Calculated properties

HSE03 gives GeHfO4 in Cmmm, #65 a calculated minimum direct band gap of 2.906 eV.
DFT (PBEsol) gives SnGeSb4Se8 in Cm a calculated minimum direct band gap of 0.249 eV.